Q: What does DFT-r2SCAN give for the NaK2SbCl6(001) surface (space group P21/c, No. 14) (differently terminated)?
A: The surface formation energy is 0.2 J m⁻².

Task: estimate the DFT-r2SCAN result for Cu8O11 (space group Fdd2, No. 43) (remark: the magnetic order is undecided).
Answer: largest site-resolved magnetic moment 0.27 Bohr magnetons, magnetization 0.10 T, Fermi-level spin polarization magnitude 53 % and energy change from FM to the most stable non-FM ordering 0.0 meV per magnetic atom